According to HSE06 hybrid DFT, AlMo$_4$Nb$_2$Ti (R$\bar{3}$m, #166) has a DOS near E$_F$ (about ±0.4 eV) of 0.759 states/eV per atom.

At the r2SCAN meta-GGA level, Hf2NbTi2C5 (R-3m) shows a DOS near E$_F$ (about ±0.4 eV) of 0.206 states/eV per atom.

According to GGA-PBEsol, a neutral Au vacancy (VAu) in AuMgSb (I$\bar{4}$m2, #119) (-2% biaxial strain in the (001) plane, 24-atom supercell) has a DOS near E$_F$ (about ±0.4 eV) of 0.160 states/eV per atom.

According to r²SCAN+D3(BJ), a neutral N vacancy (VN) (site 3 of 5) in C$_2$N$_5$Nb$_6$W (P1, #1) (28-atom simulation cell) has a DOS near E$_F$ (about ±0.4 eV) of 0.262 states/eV per atom.

According to GGA-PBEsol, Ag$_3$Sn (I4/mmm, #139) has a DOS near E$_F$ (about ±0.4 eV) of 0.295 states/eV per atom.

According to GGA-PBEsol, a neutral Mn vacancy (VMn) in FeGaMn$_2$ (Fm$\bar{3}$m, #225) (32-atom simulation cell) has a DOS near E$_F$ (about ±0.4 eV) of 1.087 states/eV per atom, a spin polarization ratio near the Fermi energy of 27.86 %, a M$_{tot}$ per cell of 50.31 μB and a maximum site-projected spin moment of 2.540 μB.

According to mBEEF, a Cl-for-F substitution (ClF) (site 2 of 3) in Ba$_2$F$_5$ (Ibam, #72) (10% Cl doping) has a DOS near E$_F$ (about ±0.4 eV) of 0.358 states/eV per atom.

At the HSE12s level, an In-for-Pb substitution (InPb) in NbO$_3$Pb (Pm$\bar{3}$m, #221) (25% In doping) shows a DOS near E$_F$ (about ±0.4 eV) of 0.248 states/eV per atom.

At the r²SCAN+D3(BJ) level, a Cl-for-Se substitution (ClSe) (site 2 of 7) in Hf$_4$Se$_7$Te (P3m1, #156) (4.76% Cl doping) shows a DOS near E$_F$ (about ±0.4 eV) of 0.216 states/eV per atom.

At the r²SCAN+SOC level, a neutral La vacancy (VLa) in In$_5$LaRu (P4/mmm, #123) (28-atom simulation cell) shows a DOS near E$_F$ (about ±0.4 eV) of 0.517 states/eV per atom.

According to HSE06 hybrid DFT, a neutral Rh vacancy (site 3 of 3) in Sr2Rh4PdSb3 (P-4m2) (30-atom cell) has a DOS near E$_F$ (about ±0.4 eV) of 0.480 states/eV per atom.

According to optB88-vdW, a neutral Pd vacancy in YPd2Al3 (P6/mmm) (54-atom cell) has a DOS near E$_F$ (about ±0.4 eV) of 0.434 states/eV per atom.

According to MS-PBEl, a Pd-for-Ge substitution (PdGe) in A15 GeMo$_3$ (Pm$\bar{3}$n, #223) (1 of 8 replaced) has a DOS near E$_F$ (about ±0.4 eV) of 0.493 states/eV per atom.

According to HSE06 hybrid DFT, Zr substituting for Ti in Ti3Zn3N (Fd-3m) (1 in 12) has a DOS near E$_F$ (about ±0.4 eV) of 0.511 states/eV per atom.

At the r2SCAN meta-GGA level, a Ca-for-Sr substitution (CaSr) (16-fold site) in Ag$_9$Sr$_3$Zn$_2$ (Immm, #71) (11.1% Ca doping) shows a DOS near E$_F$ (about ±0.4 eV) of 0.366 states/eV per atom.

According to GAM, Al$_2$C$_4$TaTi$_5$ (P$\bar{3}$m1, #164) has a DOS near E$_F$ (about ±0.4 eV) of 0.352 states/eV per atom.

According to MVS, Hf$_4$TiZr$_3$ (Pmn2$_1$, #31) has a DOS near E$_F$ (about ±0.4 eV) of 0.783 states/eV per atom.

According to r²SCAN+rVV10, Mg5Pd6Sn (P2/m) has a DOS near E$_F$ (about ±0.4 eV) of 0.367 states/eV per atom.

At the GGA-PBEsol level, ZrCuGe (I4/mmm) shows a DOS near E$_F$ (about ±0.4 eV) of 0.339 states/eV per atom.

At the GGA-PBEsol level, a Na-for-Ta substitution (NaTa) in L21 AlCo$_2$Ta (1 of 8 replaced) shows a DOS near E$_F$ (about ±0.4 eV) of 0.551 states/eV per atom, a spin polarization ratio near the Fermi energy of 17.61 %, a M$_{tot}$ per cell of 11.71 μB and a maximum site-projected spin moment of 0.821 μB.

According to GGA-PBEsol, the neutral Si self-interstitial ($\mathrm{Si_{i}}$) in Ag$_2$Si$_4$Y$_3$ (C2/m, #12) (27-atom simulation cell) has a DOS near E$_F$ (about ±0.4 eV) of 0.343 states/eV per atom.

According to HSE06 hybrid DFT, Mg$_2$Pt$_3$Zr (P4/mmm, #123) has a DOS near E$_F$ (about ±0.4 eV) of 0.392 states/eV per atom.

According to GGA-PBEsol, a Ta-for-In substitution (TaIn) in fluorite-type In$_2$Pt (6.25% Ta doping) (remark: doubtful: the k-mesh, or the interpolation on it, may be too coarse) has a DOS near E$_F$ (about ±0.4 eV) of 0.477 states/eV per atom.

At the GGA-PBEsol level, a S-for-O substitution (SO) (next to 6 Mg) in FeMg$_6$MnO$_8$ (P4/mmm, #123) (1 of 16 replaced) shows a DOS near E$_F$ (about ±0.4 eV) of 0.217 states/eV per atom, a spin polarization ratio near the Fermi energy of 93.22 %, a M$_{tot}$ per cell of 2 μB and a maximum site-projected spin moment of 4.145 μB.

At the r2SCAN meta-GGA level, Zn substituting for As (next to 6 Zr) in HfZrSbAs (P-3m1) (1 in 8) shows a DOS near E$_F$ (about ±0.4 eV) of 0.396 states/eV per atom.

At the r2SCAN meta-GGA level, a Co-for-Ni substitution (CoNi) in NiRu$_2$ (Cmcm, #63) (1 of 12 replaced) shows a DOS near E$_F$ (about ±0.4 eV) of 1.055 states/eV per atom.

At the revTPSS level, S$_5$Sn$_4$ (I4/m, #87) shows a DOS near E$_F$ (about ±0.4 eV) of 0.400 states/eV per atom.

According to WC, neutral antisite Co on the W sublattice (CoW) in Co$_2$NiW (P4/mmm, #123) (32-atom simulation cell) has a DOS near E$_F$ (about ±0.4 eV) of 0.899 states/eV per atom, a spin polarization ratio near the Fermi energy of -23.52 %, a M$_{tot}$ per cell of 5.97 μB and a maximum site-projected spin moment of 1.975 μB.

At the GGA-PBEsol level, Y2PdAu3Ga4 (P-4m2) shows a DOS near E$_F$ (about ±0.4 eV) of 0.479 states/eV per atom.

According to vdW-DF2, an In-for-Pd substitution (InPd) in Ba$_4$CuPdZn$_2$ (P$\bar{6}$m2, #187) (1 of 4 replaced) has a DOS near E$_F$ (about ±0.4 eV) of 0.909 states/eV per atom.

According to DFT-LDA, Ag substituting for Cu in Rh3Cu (I4/mmm) (25% Ag) has a DOS near E$_F$ (about ±0.4 eV) of 1.521 states/eV per atom.

At the GGA-PBEsol level, a Zn-for-Au substitution (ZnAu) (11-fold site) in Au$_2$CuSn (R3m, #160) (3.85% Zn doping) (remark: doubtful) shows a DOS near E$_F$ (about ±0.4 eV) of 0.294 states/eV per atom.